Computed values

| formula | space group | case | theory | remark | N(E) within ~0.4 eV of EF [states/eV per atom] |
|---|---|---|---|---|---|
| Sn2CGe | P-4m2 | P substituting for Ge, 1 in 8 | PBE | - | 0.194 |
| rocksalt TaC | - | vanadium at the Ta position, 1 out of 16 | PBE | - | 0.345 |
| ordered Ta₀.₅Nb₀.₅As₀.₂₅P₀.₇₅ | #25 | Si at the P position (Si_P) (next to 6 Nb), 16.7% Si doping | PBEsol | doubtful | 0.320 |
| NbMoSe4 | Pmma | - | LDA | doubtful | 0.499 |
| calcium beryllium germanide (CaBe₂Ge₂) | #67 | In at the Ge position (In_Ge) (5-fold site), 1 out of 12 | PBEsol | - | 0.182 |
| 6R-CaSi₂ | #166 | - | SCAN | - | 0.146 |
| CuAl2-type Zr₂Ni | - | - | r2SCAN+rVV10 | - | 1.029 |
| B2 RuAl | Pm-3m | - | WC | - | 0.728 |